Calculated properties

| Compound | System | Theory | Closest H-Cu approach [Å] | Bader charge q_B of the H impurity [e] | Grain boundary expansion relative to the clean boundary, measured along the boundary normal [Å] |
|---|---|---|---|---|---|
| fcc Cu Σ13 (510)[001] symmetric tilt GB with H at the boundary | solute in interstitial positions, 3.07 per nm² of boundary area | r2SCAN | 1.73 | -0.29 | 0.07 |